Task: estimate the DFT (r2SCAN) result for the 12 non-hydroxyl O atoms (those within 4 Å of the defect) at interstitial H (charge -1; as a hydroxyl; nearest metals Zn at 2.3 Å, Ga at 2.3 Å, Ga at 2.5 Å, Ga at 2.6 Å and Zn at 2.9 Å) in amorphous InGaZnO4 (remark: not checked against measurements; a learned potential made the glass; it may ionize in a larger cell; metals trap two of the electrons, and in HSE06 such forms are almost never as stable as charge +1; without the cell's charged background, about 0.2 eV higher per unit of positive charge).
Answer: mean initial-state O 1s binding-energy shift (relative to the same atoms without the defect) -0.06 eV